DFT results

When the reaction [C6H5N]H* + Rh(acac)3 → [C6H5N]Rh(acac)2* + Hacac (Rh(acac)3 = tris(acetylacetonato)rhodium) at a full inhibitor layer of aniline (bound by aniline → C6H6N* + ½ H2; 1.9 per nm²) on Ru (0001), bare (1.57 nm² cell, gas at 10 Pa) is calculated with transition-state theory on rev-vdW-DF2//r²SCAN+rVV10 (remark: not checked against measurements; the top may be a constrained point on the way into the layer; with estimated vibrations), the log10 of the net rate per site in s⁻¹, ignoring competing reactions (150 °C) is -11.6, the log10 of the net rate per site in s⁻¹, ignoring competing reactions (250 °C) is -10.6 and the log10 of the net rate per site in s⁻¹, ignoring competing reactions (350 °C) is -9.8.
We ran r²SCAN+rVV10 on the reaction ZrCp(NMe2)3 → Zr(C5H5)(NMe2)2* + NMe2* (ZrCp(NMe2)3 = (cyclopentadienyl)tris(dimethylamido)zirconium) at a full inhibitor layer of aniline (bound by aniline → C6H6N* + ½ H2; 4.5 per nm²) on TiN(100) (clean surface) (1.78 nm² cell) (remark: not checked against measurements; from a constrained structure, not a true saddle; the inhibitors move aside, over an unknown barrier) and found that its transition-state energy (relative to the separated reactants) is 4.17 eV and its shift of the transition-state energy by the inhibitor (inhibited less uninhibited surface, each at its best site) is 5.81 eV.
We ran optB88-vdW//r²SCAN+rVV10 on the reaction O-H* + MoCl5 → O-MoCl4* + HCl at a full inhibitor layer of bis(dimethylamino)dimethylsilane (bound by SiMe2(NMe2)2 + H* → SiC4H12N* + C2H7N; 1.7 per nm²), less one molecule per cell, on amorphous HfO₂ with 6.7 OH per 100 Å² of surface (1.19 nm² cell) (remark: not checked against measurements; one patch of a glass that a learned potential made) and found that its reaction energy (from the separated reactants to the adsorbed products) is -1.84 eV and its reaction energy (from the separated reactants to the separated products) is -1.39 eV.
We ran ωB97M-V//r²SCAN+rVV10 on tricarbonyl(trimethylenemethane)ruthenium adsorbed on α-cristobalite SiO₂(101) with a surface NH₂ density of 4.9 nm⁻² (1.63 nm² cell) (remark: not checked against measurements; the slab has a lower form; the surface is metastable, as it has a lower form) and found that its molecular adsorption energy (negative if bound) is -0.60 eV.
When the reaction [C4H9S]* + Zr(NMe2)4 → NMe2* + [C4H9S]Zr(NMe2)3 (Zr(NMe2)4 = tetrakis(dimethylamido)zirconium) at a full inhibitor layer of butanethiol (bound by BuSH → C4H9S* + ½ H2; 6.1 per nm²) on bare W(110) (1.48 nm² cell, gas at 10 Pa) is calculated with transition-state theory on r²SCAN+rVV10 (remark: not checked against measurements; an inhibitor lifts off the surface, over an unknown barrier; from a constrained structure, not a true saddle; with estimated vibrations), the log10 of the prefactor of the reaction from the adsorbed state in s⁻¹ (250 °C) is 8.0 and the log10 of the rate constant of the reaction from the adsorbed state in s⁻¹ (250 °C) is -67.0.
We ran optB88-vdW//r²SCAN+rVV10 on (cyclopentadienyl)tris(dimethylamido)hafnium adsorbed on a full inhibitor layer of octylphosphonic acid (bound by OctPO3H2 → PC8H18O3* + ½ H2; 5.4 per nm²), less one molecule per cell, on Cu (111), bare (1.48 nm² cell) (remark: not checked against measurements; the reference layer relaxed to a lower form) and found that its molecular adsorption energy (negative if bound) is -0.82 eV.